DFT results

r2SCAN run on α-Al2O3 in R-3c, C–vacancy defect pair (CO–VO), total magnetic moment 0 μB for q = 0 and 1 μB for q = -1 (remark: a lower electronic state was found; such values missed their lab check) finished: spectral width of the emission at T = 0 K (e⁻ capture, initial q = 0) = 0.71 eV, luminescence band width at 0 K for capture of a hole by the defect with charge -1 = 0.66 eV